Calculations on a (111)-oriented surface of VPt₃ in Pm-3m, cubic (6.7 Å film) with PBEsol yield an average distance from each atom to its closest neighbor of 2.671 Å, a film thickness (nucleus to nucleus) of 4.411 Å and a shortest interatomic distance of 2.661 Å.
Calculations on a Na_Li× center in NaLiNb₂O₆ in R3, rhombohedral (40-atom cell) with r2SCAN yield a calculated widest gap in the density of states around EF of 3.459 eV and a calculated E_gap (HOMO-LUMO) of 3.459 eV.
Calculations on PbSbO₂Br in I4mm, tetragonal with MACE-MPA-0 (machine-learned potential) yield a V/N of 20.7 Å3/atom.
With PBEsol, we obtain for a Zn_Cu center in Cs₂CuNbSe₄ in Fddd, orthorhombic (25% Zn) a total spin magnetic moment of the cell of 1 μ_B and a maximum site-projected spin moment of 0.271 μ_B.
With PBE, we obtain for CuAu-I Al₀.₅Ga₀.₅As a frequency of the highest optical mode at Γ in the computed cell of 358.5 cm⁻¹ and a mixing energy relative to GaAs and AlAs in the F-43m structure of 2.971 meV per atom.
With PBEsol, we obtain for Hf₂TiC₃ in I4/mmm, tetragonal (remark: without LO-TO splitting) a highest phonon wavenumber at q = 0 (without LO–TO splitting) of 703 cm⁻¹.
Calculations on a Sc_In× center in YScInN₃ in P3m1, trigonal (24-atom cell, from the pure elements) with SevenNet-0 (machine-learned potential) yield a formation energy of -4.59 eV.
Calculations on Fe₅CoRhPd₃ in P4mm, tetragonal with PBEsol yield a density of electronic states g(E) within roughly 0.4 eV on either side of the Fermi level of 0.988 states/eV per atom, a spin polarisation in the vicinity of the Fermi level of -45.89 % and a maximum site-projected spin moment of 3.008 μ_B.
Calculations on ThPt3 in P63/mmc with MACE-MPA-0 (machine-learned potential) yield a V/N of 19.2 Å3/atom.
With PBE, we obtain for the (11-20) surface of WMoN2 in P-6m2 (4.3 Å film) a density of electronic states g(E) within roughly 0.2 eV on either side of the Fermi level of 0.624 states/eV per atom.
With PBE, we obtain for the (110) surface of α-MoSi2 in I4/mmm (11.3 Å film) (remark: doubtful: it includes the strain energy of another functional's geometry) a γ_surf of 2.16 J m-2.
Calculations on a (010)-oriented surface of Hg₂ZnTe₃ in Imm2, orthorhombic (20.6 Å film) with PET-OMat-S (machine-learned potential) yield a γ_surf of 0.10 J m-2.
With PBE, we obtain for a (010)-oriented surface of BaPd₂SbBi in Pmm2, orthorhombic (17.1 Å film) a density of electronic states g(E) within roughly 0.2 eV on either side of the Fermi level of 0.566 states/eV per atom.
Calculations on a V_Mn× center in La₂MnFeSi₂ in P-4m2, tetragonal (24-atom cell) with PBE yield a density of electronic states g(E) within roughly 0.4 eV on either side of the Fermi level of 0.914 states/eV per atom, a spin polarisation in the vicinity of the Fermi level of -25.67 %, a total spin magnetic moment of the cell of 6.539 μ_B and a maximum site-projected spin moment of 2.429 μ_B.
Calculations on a (11-20)-oriented surface of MoP (molybdenum monophosphide) in P-6m2, hexagonal (9.6 Å film) with PBEsol yield an electron work function of 4.63 eV.
With PBE, we obtain for a (11-20)-oriented surface of L11 PtCu (8.2 Å film) an electron work function of 4.91 eV.